Calculated properties

Calculations on Ba2Au3In4Ga (P-4m2) (-1.5% biaxial strain in the (100) plane) with LDA yield a DOS within ~0.2 eV of EF of 0.531 states/eV per atom. With PBEsol, we obtain for BaSeP2O8 (C2/m) an E_f of -2.08 eV/atom. With r²SCAN, we obtain for In3AuCa (I4mm) a ρ_calc of 7.654 g cm⁻³, an average nearest-neighbor distance ⟨dNN⟩ of 2.862 Å, an a-axis lattice constant of 4.442 Å, a c of 12.79 Å and an average distance from the In site to the atoms in its nearest-neighbour shell of 2.995 Å. With HSE06+D3, we obtain for C38H52N2Se2 (P-1) a ρ_calc of 1.404 g cm⁻³, an average nearest-neighbor distance ⟨dNN⟩ of 1.137 Å, an a-axis lattice constant of 5.857 Å, a lattice parameter b of 11.59 Å, a c of 12.37 Å and an average Se-site bond length (2 nearest neighbors) of 1.872 Å. With r²SCAN, we obtain for Zn5NiTi (P4/mmm) (under biaxial strain of +2.4% in the (001) plane, other dimensions fixed) an average nearest-neighbor distance ⟨dNN⟩ of 2.536 Å, a d_min(Zn–first shell) of 2.458 Å and a distance from Zn to its farthest first-shell neighbor of 2.955 Å. Calculations on Cu2Ni2TeO6 (C2/m) with SOGGA yield a DOS within ~0.4 eV of EF of 0.295 states/eV per atom, a spin polarisation in the vicinity of the Fermi level of 2.88 % and a largest single-site spin moment (m_max) of 1.456 μ_B. With r2SCAN+D3(BJ)-ATM, we obtain for AuTl2K3O2Te (P-4m2) a calculated min. direct gap of 0.873 eV. Calculations on Ag9Li (Pmmm) with HISS yield a volume per atom of 17.6 Å^3/atom. With HSE06+D3, we obtain for C11H12FIN4O3 (P1) a me* of 1.85 m0. Calculations on Zn5NiTi2 (I4/mmm) (ε_biax = -0.5% in the (110) plane) with PBEsol yield a DOS within ~0.2 eV of EF of 0.681 states/eV per atom, an E_strained − E_unstrained of 0.235 meV/atom and a direction-averaged in-plane stress σip (positive for tension) of -0.581 GPa. Calculations on CrNb2Ti2N5 (R3m) with PBEsol yield a total magnetic moment per atom of 0.21 μ_B/atom. Calculations on B4P3As (I-42m) with AM05 (remark: doubtful) yield a me* of 0.30 m0. With PBEsol, we obtain for ordered ZnS0.25Se0.5Te0.25 (Pmm2) (at a pressure of 2 GPa) a volume per atom of 22.2 Å^3/atom. With r2SCAN+rVV10, we obtain for AlNi2Hf2As (I-42d) (+2% strain applied along the [001] axis) a volume per atom of 16.7 Å^3/atom. Calculations on Ir2FeHf3 (P4/mmm) with PBEsol yield a ρ_calc of 16.46 g cm⁻³, an average nearest-neighbor distance ⟨dNN⟩ of 2.760 Å, an a-axis lattice constant of 3.244 Å, a c of 9.355 Å and an average Ir-site bond length (8 nearest neighbors) of 2.792 Å. With r²SCAN, we obtain for Ni3Co7Fe2 (Cm) an E_f of -0.01 eV/atom.